Simulation summary

crystal; symmetry; system; functional; remark; result
Al5Cu4Ni; P4/mmm, tetragonal; -; DFT-LDA; doubtful: it includes the strain energy of another functional's geometry; formation energy -0.3 eV/atom
YFe4Ge2; -; (100) film, about 7 Å thick, with Sn for the outermost Ge; HSE06 hybrid DFT; doubtful; work function 4.7 eV